First-principles data

[vdW-DF-C09] HfCr3 [C2/m]: density of states within about 0.4 eV of the Fermi energy = 0.817 states/eV per atom